InS in I4/mmm; r²SCAN; computed band gap 0.31 eV [experiment: InS (orthorhombic, Pnnm): band gap 1.9 eV]